Simulation summary

1. Sr2Mg12In7 (space group P-3): DFT (r2SCAN) DOS at the Fermi level 0.48 per eV per atom
2. NiGe14Si17 (space group Pm): DFT (r2SCAN) DOS at the Fermi level 0.068 per eV per atom
3. La2PtGa5 (space group Cmcm): DFT (r2SCAN) DOS at the Fermi level 0.31 per eV per atom
4. Ta3VCr8 (space group P3m1): DFT (r2SCAN) DOS at the Fermi level 0.83 per eV per atom
5. ZrAg2 (space group Cmcm): DFT (r2SCAN) DOS at the Fermi level 0.29 per eV per atom
6. Hf6Fe16Si7 (space group Fm-3m): DFT (r2SCAN) DOS at the Fermi level 0.69 per eV per atom
7. BaAu4Bi2 (space group I4/mmm): r2SCAN+rVV10 DOS at the Fermi level 0.36 per eV per atom
8. Ba4RhAu (space group C2/c): r2SCAN+rVV10 DOS at the Fermi level 0.55 per eV per atom